Computed values

MgO (Fm-3m), Pb on Mg's site, charge +2 | r2SCAN (remark: such values missed their lab check, which had only other elements; the frozen core may make Mg's shifts 10 to 20% too large) | mean initial-state Mg 2p binding energy shift of 9 atoms at 3.1 Å from the defect centre, relative to the pristine crystal 0.92 eV